1. C7H12N6 [P-1, triclinic]: r2SCAN+rVV10 E_hull 202 meV atom⁻¹, crystal binding energy relative to isolated atoms 4.47 eV per atom, ρ 1.52 g cm⁻³